Simulation summary

With rev-vdW-DF2, we obtain for Si<sub>2</sub>H<sub>6</sub> adsorbed on the CH<sub>3</sub>-precovered Si-terminated TaSi<sub>2</sub>(10-12) surface (7.9 CH<sub>3</sub>/nm²) (in-plane cell area 1.53 nm²) (remark: the surface itself rearranges; an adsorbed state may be short-lived; it may split as it lands; the layer has a lower arrangement that the search missed) a longest silicon-hydrogen bond length in the adsorbate of 1.50 Å and an intra-adsorbate Si–Si bond length of 2.35 Å.

Calculations on Si2H6 adsorbed on Si-terminated tetragonal WSi2(112) precovered with 4.0 N(CH3)2 per nm² (1.24 nm² cell) with rev-vdW-DF2 yield a longest silicon-hydrogen bond length in the adsorbate of 1.50 Å and an intra-adsorbate Si–Si bond length of 2.35 Å.

With rev-vdW-DF2, we obtain for SiH3Cl adsorbed on Ru/Si-terminated CsCl-type RuSi(110) precovered with 13.4 O per nm² (0.97 nm² cell) (remark: the surface itself rearranges; the layer rearranges into a lower form than its reference; it may split as it lands; the layer has a lower arrangement that the search missed; may include a further rebuilding of the surface) a longest silicon-hydrogen bond length in the adsorbate of 1.49 Å and a length of the Si–Cl bond in the adsorbed state of 2.08 Å.